| formula | case | method | remark | electron affinity [eV] |
|---|---|---|---|---|
| SnSSe | 2D slab, two monolayers in the same orientation, selenium above sulfur | rev-vdW-DF2 | doubtful | 5.91 |
| WSe2 | 2D slab, bilayer, one layer rotated by 180°, Se at the hollow site | r²SCAN+rVV10 | - | 3.71 |
| ordered In0.5Ga0.5S0.5Te0.5 | 2D slab, 2L, θ = 180°, S atop Ga | DFT (LDA) | doubtful | 4.14 |
| InS | 2D slab, two monolayers in the same orientation, sulfur above sulfur | PBE+D3(BJ) | - | 4.63 |